At the vdW-DF2 level, InI (No. 63) shows a heat of formation of -0.69 eV/atom. As measured, it has a formation enthalpy of -116 kJ/mol (298 K). According to RPA, hexagonal MnPtGa (No. 194) (using the r²SCAN-relaxed structure) (remark: from α-Mn) has a heat of formation of -0.64 eV/atom. At the revPBE+D3 level, spinel FeCr₂S₄ (remark: D3 may have made this false) shows a heat of formation of -0.87 eV/atom. As measured, it has a formation enthalpy of -566.8 kJ/mol (daubreelite, 298.15 K). At the DFT (PBE) level, β-LiGaO₂ shows a heat of formation of -2.01 eV/atom.